Computed values

BAlAsSb (P3m1) | DFT-LDA | lowest zone-centre optic mode frequency (negative when imaginary) 58.83 cm-1
Ca2TiMnO6 (P4/mmm), on the lattice of Sr2TiMnO6 | DFT-LDA (remark: doubtful) | density of states within about 0.2 eV of the Fermi energy 0.103 states/eV per atom | spin polarization near E_F 89.16 %
zincblende MnN, -1% biaxial strain in the (110) plane | r2SCAN meta-GGA | atomic volume 9 Å^3/atom
BiF5 (bismuth fluoride) (I4/m) | DFT-LDA (remark: doubtful: it relaxed to a cell whose proportions differ from the given one's by over 8%) | C44 9.88 GPa | Poisson's ratio (Voigt–Reuss–Hill average) 0.270